DFT results

formula; symmetry; case; functional; remark; electron effective mass m* [m0]
MoWSe₃Te; -; isolated sheet; DFT-PBEsol; -; 0.86
Ga₄TeSeS₂; Pm, #6; -; DFT-PBE; -; 0.30
ZnHgS₂; Cm, #8; -; GLLB-SC; -; 0.13
ScInAl₆N₈; Cm, #8; -; DFT-r2SCAN; -; 0.35
HfPtS4; P2/m; sheet, 3 layers; optB88-vdW; doubtful: the cells may differ in a second way, such as a distortion that only some of them made, so their differences needn't come from the stated change; 0.41
Ba₂ZrHfO₆; P4/mmm, #123; -; DFT-PBEsol; -; 0.48
Lu₃ScGa₂Al₂O₁₂; R3, #146; -; DFT-PBEsol; -; 0.41
palladium selenite (PdSeO₃); P2₁/m, #11; isolated sheet, 2L; rev-vdW-DF2; doubtful; 2.41
yttrium niobate (YNbO₄); P2/c, #13; -; DFT-PBEsol; -; 1.83
K₂AgAuO₄; P1̄, #2; -; WC; doubtful: the gap is so narrow that the bands may be inverted; 0.75
bismuth tribromide (BiBr₃); P3̄1m, #162; isolated sheet, 2L; PBE+D3(BJ); -; 0.47
Bi₂AsSbSe₃Te₃; -; isolated sheet; revPBE; -; 0.11